First-principles data

compound & space group & theory & result \\
\hline
trigonal actinium nickel osmium oxide (AcNiOsO6) & P312 & r2SCAN+U & electrons per atom (filled shells, Ni 3d) 8.2; band centre from the valence band top (filled shells, Ni 3d) -3.24 eV; electrons per atom (filled shells, Ac 6d) 0.9; band centre from the valence band top (filled shells, Ac 6d) -4.33 eV; electrons per atom (filled shells, Ac 5f) 0.4; band centre from the valence band top (filled shells, Ac 5f) -3.71 eV \\
orthorhombic SrYAuTe2Se & Cmcm & r2SCAN+rVV10 shifted to the HSE06 gap & refractive index at long wavelengths 2.94; electronic permittivity 8.67; refractive index at 589 nm 3.48; birefringence at long wavelengths 0.072; birefringence at 589 nm 0.253; onset of direct absorption at 1 per μm 1.87 eV \\
orthorhombic yttrium nickel silicide (Y3Ni4Si4) & Immm & DFT-r2SCAN & interband ε2 (0.5 eV) 28; interband ε2 (0.75 eV) 23; interband ε2 (1 eV) 24; interband ε2 (1.25 eV) 21; interband ε2 (1.5 eV) 17; interband ε2 (2 eV) 17 \\
orthorhombic rubidium cadmium chloride (RbCdCl3) & Pnma & DFT-HSE06 & theoretical band gap 5.12 eV \\
orthorhombic intermetallic HfRh2 & Cmmm & DFT-r2SCAN & electrons per atom (filled shells, Hf 5d) 2.8; band centre from the Fermi level (filled shells, Hf 5d) -2.83 eV; electrons per atom (filled shells, Rh 4d) 8.3; band centre from the Fermi level (filled shells, Rh 4d) -2.59 eV \\
Rb4KCe3Se8 & R-3m & r2SCAN+rVV10 & states at the Fermi level 0.94 per eV per atom \\
tetragonal Sr2FeO3Cl & P4/nmm & r2SCAN+U & hole mass (in the ab plane) 0.83 m_e \\
monoclinic barium platinum phosphide (Ba2PtP2) & C2/m & r2SCAN+rVV10 & reflectance (450 nm) 34 %; reflectance (550 nm) 33 %; reflectance (633 nm) 33 %; reflectance (650 nm) 35 % \\
orthorhombic intermetallic Ag2Au4Ga3 & Cmce & DFT-r2SCAN & unscreened plasma energy of free electrons 5.33 eV; least unscreened plasma energy over polarisations 4.98 eV; plasmonic quality −ε1/ε2 at 633 nm 1.1; sunlight absorbed by an opaque piece 24 %; daylight through a 10 nm film 27 %; width of hyperbolic range 0.00 eV \\
GaSn2Bi & R3m & r2SCAN+rVV10 & reflectance (450 nm) 79 %; reflectance (550 nm) 70 %; reflectance (633 nm) 74 %; reflectance (650 nm) 74 % \\
V2GaSn2 & Cmce & DFT-r2SCAN & states at the Fermi level 0.30 per eV per atom \\
triclinic C24H26N2O14Zn2 & P-1 & r2SCAN+rVV10 & energy above hull 169 meV/atom; cohesive energy 4.91 eV/atom; density 1.85 g/cm³ \\